Computed values

one Sn atom on free-standing monolayer 1H-MoSe2 with two neighbouring empty Se columns by r2SCAN+rVV10 (remark: this method missed its lab check) => depth of the deepest binding site below the free-atom energy (positive if bound) 3.77 eV, penetration transition-state energy vs. free atom -2.33 eV, formation energy at the most stable site, referenced to bulk Sn -0.38 eV, E_f of the penetration transition state (μ_Sn = bulk Sn) 1.06 eV, most favourable site energy, adatom on the perfect sheet taken as zero -2.65 eV, E_TS for penetration vs. adatom on the pristine sheet -1.21 eV
low-density a-InGaZnO4 containing one V_O, ρ = 5.24 g cm⁻³, structure 1, 168 atoms per cell by DFT-r2SCAN (remark: a learned potential made the glass; not checked against measurements; the RPA puts such levels lower in energy) => E_c − E(+2/0), lowest-energy site for each charge state -0.09 eV
NTi (Fm-3m, No. 225), free-standing [110] NW (diameter 0.57 nm), 8-atom Ti4N4 repeat unit, axial transport at 300 K by PBEsol on rescaled r2SCAN geometries (remark: not checked against measurements) => ballistic electrical conductance for a chemical potential shift of -0.2 eV 3.87 G₀, ballistic electrical conductance for a chemical potential shift of -0.1 eV 2.94 G₀, ballistic electrical conductance for a chemical potential shift of +0.1 eV 0.876 G₀, ballistic electrical conductance for a chemical potential shift of +0.2 eV 1.22 G₀
NO* dissociation to N* and O* on the Al-terminated θ-CuAl2(001) surface by harmonic transition-state theory on r2SCAN+rVV10//rev-vdW-DF2 (remark: the same calculation in rev-vdW-DF2 missed its lab check on barriers; the saddle has no imaginary mode on a rigid slab; the surface itself rearranges) => log₁₀ of the forward rate constant k_f (s⁻¹) at 200 °C 10.8, log₁₀ of the forward rate constant k_f (s⁻¹) at 300 °C 11.2, log₁₀ of the forward rate constant k_f (s⁻¹) at 400 °C 11.5, base-10 logarithm of the per-site reverse rate constant in s⁻¹ at 300 °C and unit coverages -22.4
Mo(C6H6)(CO)2* → Mo(C6H6)(CO)* + CO* on Mo(110) by harmonic transition-state theory on optB88-vdW//rev-vdW-DF2 (remark: the same calculation in rev-vdW-DF2 missed its lab check on barriers; close to its periodic image, so may depend on the cell's size; the saddle has no imaginary mode on a rigid slab; the barrier may be too low, as DFT didn't follow the whole path) => base-10 logarithm of the per-site reverse rate constant in s⁻¹ at 300 °C and unit coverages 6.9
gas-phase dissociative ionization e⁻ + BMe2(OtBu) → BMe2 + OtBu⁺ (rearranged) + 2 e⁻ by B2GP-PLYP-D3(BJ)//ωB97X-D3(BJ) (remark: not checked against measurements) => thermochemical reaction threshold ΔE(0 K) 11.59 eV
amorphous In-Ga-Zn-O (In:Ga:Zn = 1:1:2), Zn atom (neighbours O at 1.88, 1.90 and 1.99 Å; nearest metal Zn at 2.75 Å; 2.03 Å from the defect) at an O vacancy (charge +1; the missing O was bonded to 2 In and 2 Zn; nearest metals In at 2.0 Å, Zn at 2.0 Å, In at 2.5 Å, Zn at 2.6 Å and Zn at 3.5 Å) by DFT-r2SCAN (remark: a learned potential made the glass; this form is never the stable one in HSE06) => l = 0 component of the spin population in the atom's PAW augmentation sphere -0.003 electrons, on-site p spin magnetisation within the PAW radius 0.011 electrons, l = 2 spin population in the atom's PAW augmentation sphere 0.022 electrons
amorphous SiO2 surface with an OH density of 4.1 nm⁻², MoO2Cl2 adsorbed on a full inhibitor layer of butanoic acid (bound by nPrCOOH + OH* → C4H7O2* + H2O; 3.4 per nm²), less one molecule per cell,, simulation cell cross-section 1.45 nm² by optB88-vdW//r2SCAN+rVV10 (remark: not checked against measurements; one patch of a glass that a learned potential made; the slab has a lower form) => E_ads of the molecule (negative = bound) -0.84 eV
a Si dangling bond (backed by three O) with added S near the interface of SiO2 on Si(001), 3.1 Å into the amorphous SiO2 from interface 1 by HISS (remark: one site in one model; the site was built around H, so may be tight; a lower structure may be missing; not checked against measurements) => binding energy with respect to atomic S (positive = exothermic binding), q = 0 → 0 3.91 eV, binding energy with respect to atomic S (positive = exothermic binding), q = -1 → -1 5.41 eV, binding energy E_b with respect to a free S atom (E_F at the Si VBM, E_b > 0 if bound) 3.48 eV, E_bind (isolated S atom reference, E_F = E_V + E_g/2 of Si, > 0 if bound) 4.22 eV, dissociation energy to release a free S atom with the Fermi level at the CBM of Si (positive if bound) 4.92 eV
monoclinic HfO2 (P21/c), interstitial H next to interstitial O, charge 0, spin 1/2, about C1 symmetry, nucleus: Hf with 8 O at 2.09 to 2.38 Å, 2.19 Å from the atom with the most spin by PBEsol on HSE06 geometries (remark: this charge is never the stable one; the isotropic part lacks core polarization) => A_iso(¹⁷⁷Hf) -12.0 MHz, ¹⁷⁷Hf dipolar HFC A_dip (A∥ = A_iso + 2A_dip) -0.51 MHz
unterminated Ru(0001) versus AlN(0001) bearing three NH2 and one NH3 per four top-layer Al atoms (one on each atom), initial uptake of tricarbonyl(2,3-dimethylbutadiene)ruthenium with no inhibitor, precursor partial pressure 10 Pa by transition-state theory on r2SCAN+rVV10 (no better than guessing on published processes) (remark: this method missed its lab check on sticking probabilities; first steps on ideal surfaces, not a film's selectivity; this approach missed its lab check on selectivity; uptake on AlN may be too low; uptake on Ru(0001) may be too high) => log10(R_Ru(0001)/R_AlN) for uptake at 150 °C 19.3, log10(R_Ru(0001)/R_AlN) for uptake at 250 °C 16.4, log10(R_Ru(0001)/R_AlN) for uptake at 350 °C 14.3
bixbyite In2O3 (Ia-3), interstitial Mg, charge +2, no free-carrier scattering, 1e20 defects/cm³ by PBEsol (partly with r2SCAN force constants) + T-matrix and Boltzmann transport (remark: the same calculation in r2SCAN missed its lab check on dopants that give free carriers; the defect's scattering is probably a little low) => κ_L (300 K, boundary MFP 20 nm) 3.15 W/(m K), κ_L (300 K, boundary MFP 100 nm) 5.10 W/(m K), κ_L (300 K, boundary MFP 1000 nm) 8.61 W/(m K)